Calculated properties

[PBEsol] tetragonal CuAl₃As₂Se₂ (P4̄m2): E_form = -0.5 eV per atom
[HSE06] La2TaNb3Au4 (C222): E_form = -0.1 eV per atom
[HSE06] LiZr3 (Pmmn) (remark: doubtful: it includes the strain energy of another functional's geometry): E_form = 0.3 eV per atom
[MS2] Zn7P (Fm-3m) (remark: doubtful: it includes the strain energy of another functional's geometry): E_form = 0.1 eV per atom
[PBEsol] monoclinic BaSrLa₂I₁₀ (C2): E_form = -1.8 eV per atom
[PET-OMat-S (machine-learned potential)] rhombohedral Sc₄Ga₃N₇ (R3m): E_form = -1.1 eV per atom
[BLYP] monoclinic Cs₂TeBr₃Cl₃ (Cm): E_form = -1.3 eV per atom
[SevenNet-l3i5 (machine-learned potential)] cubic Rb₂MgCdF₆ (Fm3̄m): E_form = -2.9 eV per atom
[PET-MAD-S 1.6 (machine-learned potential)] trigonal Cd₂MgSe₂Te (P3m1): E_form = -0.9 eV per atom
[r²SCAN+SOC] tetragonal AuAg₄ (I4/m): E_form = 0.0 eV per atom
[SOGGA11] tetragonal Au₂Ni₂SnSb (I4mm): E_form = -0.2 eV per atom
[LDA] tetragonal Pt₅Au (P4/mmm): E_form = 0.0 eV per atom